Compound, Space group, Case, Functional, Remark, (-2/-1) level relative to the valence band maximum [eV], (-2/-1) level's depth below the conduction band minimum [eV]
ordered Mg0.5Zn0.5O, "Pmc2_1, orthorhombic", "Pt on the Mg site (Pt_Mg), alloy with an ordered atomic arrangement", hybrid DFT (HSE06), "spin-orbit coupling matters here, and is left out; less sure for a partly filled d or f shell; a charge may not be stable; the host's gap may be too narrow", 3.63, 0.23